compound & system & theory & magnetic moment within the CuH's atomic spheres (at 136.3 fs) [μB] \\
\hline
surface obtained by adding 4.6 H atoms per nm² to bare Cu(111) & recoil ejection of CuH from the surface, CuH kicked as a unit along the outward surface normal, shared ligands included, bound by 9 Cu-Cu, 1 Cu-H and 2 H-Cu bonds, Cu 0.91 Å below the topmost atom, 0.66 nm² supercell, T = 0 K, one 5.276 eV recoil trajectory & r2SCAN molecular dynamics & 0.00 \\